Computed values

* Zn2Cd2Se2STe [Pmm2]: PBEsol+D3(BJ) (remark: doubtful: it includes the strain energy of another functional's geometry) ΔE_mix vs. Pmm2 Cd4Se2STe and Pmm2 Zn4Se2STe 14.96 meV atom⁻¹